Simulation summary

We ran DFT (r2SCAN) on hexagonal DyInO3 (11-20) and found that its surface energy γ is 1.04 J m-2.
When the (0 0 1) facet of lead bismuth sulfide Pb5Bi2S8 in Cmcm, #63 is calculated with DFT (r2SCAN), the surface energy γ is 0.20 J m-2.
When RuIn32As7P24 (0 1 -1) in P1, #1 is calculated with DFT (r2SCAN), the surface energy γ is 0.64 J m-2.
When the (210) surface of Ti6ON2 in P42/mnm is calculated with DFT (r2SCAN), the surface energy γ is 2.25 J m-2.
When Cu2ZnGeTe2S2 (1 0 0) in C2, #5 is calculated with DFT (r2SCAN) (remark: may be polar), the surface energy γ is 0.73 J m-2.
We ran DFT (r2SCAN) on the (1 2 2) facet of Pd3Au13 intermetallic in Amm2, #38 and found that its surface energy γ is 1.11 J m-2.
When the (2 1 1) facet of ZrIr2 intermetallic in Fd-3m, #227 is calculated with DFT (r2SCAN), the surface energy γ is 2.19 J m-2.
We ran DFT (r2SCAN) on the (1-20) surface of Zr3Mn2Ni4 in P-1 and found that its surface energy γ is 2.10 J m-2.
When triclinic perovskite BiNiO3 (1 1 2) is calculated with r²SCAN+U+rVV10, the surface energy γ is 1.13 J m-2.
We ran r²SCAN+U on Li2Fe3SbO8 (21-30) in P63mc, #186 and found that its surface energy γ is 1.08 J m-2.
When the (111) surface of KPbVO4 in Pnma is calculated with DFT (r2SCAN), the surface energy γ is 0.39 J m-2.
We ran DFT (r2SCAN) on the (1 0 1) facet of magnesium gallium aluminum oxide MgGaAlO4 in Imma, #74 and found that its surface energy γ is 2.11 J m-2.
We ran DFT (r2SCAN) on the (0001) facet of titanium aluminum carbide TiAl4C4 in P-3m1, #164 and found that its surface energy γ is 1.16 J m-2.
When the (2 0 -1) facet of YMn8Fe4 intermetallic in Cm, #8 is calculated with DFT (r2SCAN), the surface energy γ is 1.81 J m-2.
We ran DFT (r2SCAN) on the (1 1 1) facet of Mg2ZrSn intermetallic in P4/mmm, #123 and found that its surface energy γ is 1.07 J m-2.
When the (110) surface of chalcopyrite InAlAs2 in I-42d is calculated with DFT (r2SCAN), the surface energy γ is 0.70 J m-2.
When the (1 3 0) facet of yttrium ruthenium rhodium boride YRu2RhB2 in Cmmm, #65 is calculated with DFT (r2SCAN), the surface energy γ is 2.27 J m-2.
When the (1 2 1) facet of LuAg4 intermetallic in I4/m, #87 is calculated with DFT (r2SCAN), the surface energy γ is 1.16 J m-2.
We ran r²SCAN+rVV10 on the (2-1-14) facet of magnesium hafnium bromide MgHfBr6 in P-31c, #163 and found that its surface energy γ is 0.24 J m-2.
We ran DFT (r2SCAN) on the (2 1 1) facet of ZrNbCo4 intermetallic in F-43m, #216 and found that its surface energy γ is 2.51 J m-2.
When the (1 0 0) facet of rhodium tantalum oxide RhTaO4 in I41md, #109 is calculated with DFT (r2SCAN), the surface energy γ is 1.24 J m-2.
We ran DFT (r2SCAN) on the (2 2 1) facet of vanadium iridium boride V2IrB2 in Pnnm, #58 and found that its surface energy γ is 2.83 J m-2.
When the (0 0 1) facet of titanium tungsten silicide TiWSi in Pnma, #62 is calculated with DFT (r2SCAN), the surface energy γ is 2.66 J m-2.
We ran DFT (r2SCAN) on the (01-12) facet of Nb6Ni7 intermetallic in R-3m, #166 and found that its surface energy γ is 2.65 J m-2.